DFT results

Calculations on positive charge carriers (holes) in Cu1 S3 Sc1 Sr1 (space group Cmcm, No. 63) with r2SCAN with spin–orbit coupling (remark: The undoped crystal's own electrons and holes change the coefficient by 10 μV/K or more up to 10¹⁸ per cm³ at 900 K, and the second set's often at heavier doping and lower temperature too. Those values hang on the gap, and on giving electrons and holes the same relaxation time. r2SCAN usually makes a gap too narrow. HSE06 gives these bands a gap of 1.88 eV) yield a Seebeck coefficient at 600 K (doping 1e+18 per cm³) of 624 μV/K, a Seebeck coefficient at 600 K (doping 1e+19 per cm³) of 428 μV/K, a Seebeck coefficient at 600 K (doping 1e+20 per cm³) of 244 μV/K and a Seebeck coefficient at 600 K (doping 1e+21 per cm³) of 105 μV/K.
With r2SCAN, we obtain for ordered Sc2Se2.5S0.5 (space group C2/m, No. 12) a mean phonon frequency of 168 cm-1, a Debye temperature of the mean phonon frequency of 323 K, a widest phonon gap of 0 cm-1, a zero point energy of 31.3 meV/atom and an isochoric specific heat at 298 K of 0.386 J/(g K).